First-principles data

* MoSi3C4 in Cm, (010) surface, 6.1 Å film: MS-PBEl density of states within about 0.2 eV of the Fermi energy 0.305 states/eV per atom
* infinite-layer SrCuO2 in P4/mmm: PBEsol density of states within about 0.4 eV of the Fermi energy 0.208 states/eV per atom